Calculated properties

At the r²SCAN level, an In atom (bonded to 4 O; 3.60 Å from the defect) at an O vacancy holding one H (charge +1; as H on metal; the missing O was bonded to 1 Ga and 2 Zn; nearest metals Ga at 1.8 Å, Zn at 2.0 Å, Zn at 2.3 Å, Zn at 2.9 Å and Zn at 3.2 Å) in amorphous mixed oxide of indium, gallium and zinc in the atomic proportions 5:1:3 (remark: not checked against measurements; a learned potential made the glass; without the cell's charged background, about 0.2 eV higher per unit of positive charge; with the core hole its sign may differ) shows an initial-state In 1s binding-energy shift (relative to its element's mean in the defect-free film) of 0.37 eV and an initial-state In 1s binding-energy shift (relative to the same atom without the defect) of 0.06 eV.

According to r²SCAN, an In atom (with a share of the trapped electrons; neighbours O at 2.19, 2.20, 2.23 and 2.28 Å; nearest metal Zn at 2.91 Å; 1.93 Å from the defect) at an O vacancy (charge 0; the missing O was bonded to 3 In; nearest metals In at 1.8 Å, In at 1.9 Å, In at 2.3 Å, Zn at 3.1 Å and Zn at 3.2 Å) in amorphous In-Zn oxide (In:Zn = 1:5) (remark: not checked against measurements; a learned potential made the glass; with the core hole its sign may differ) has an initial-state In 1s binding-energy shift (relative to its element's mean in the defect-free film) of 0.65 eV and an initial-state In 1s binding-energy shift (relative to the same atom without the defect) of 0.51 eV.

According to r²SCAN, an In atom (bonded to 5 O and 1 H; to 6 O without the defect; 2.29 Å from the defect) at an O vacancy holding two H (charge 0; as two H on metals; the missing O was bonded to 4 In; nearest metals In at 2.0 Å, In at 2.2 Å, In at 2.3 Å, In at 2.6 Å and In at 3.7 Å) in amorphous form of In2O3 (remark: not checked against measurements; a learned potential made the glass; with the core hole its sign may differ) has an initial-state In 1s binding-energy shift (relative to its element's mean in the defect-free film) of 0.09 eV and an initial-state In 1s binding-energy shift (relative to the same atom without the defect) of 0.34 eV.

At the r²SCAN level, an In atom (bonded to 5 O; 3.66 Å from the defect) at an O vacancy holding one H (charge -1; as H on metal; the missing O was bonded to 2 In and 1 Ga; nearest metals In at 2.0 Å, In at 2.3 Å, Ga at 2.4 Å, Ga at 3.0 Å and Zn at 3.5 Å) in amorphous mixed oxide of indium, gallium and zinc in the atomic proportions 3:1:2 (remark: not checked against measurements; a learned potential made the glass; metals trap two of the electrons, and in HSE06 such forms are almost never as stable as charge +1; without the cell's charged background, about 0.2 eV higher per unit of positive charge; with the core hole its sign may differ) shows an initial-state In 1s binding-energy shift (relative to its element's mean in the defect-free film) of 0.16 eV and an initial-state In 1s binding-energy shift (relative to the same atom without the defect) of -0.02 eV.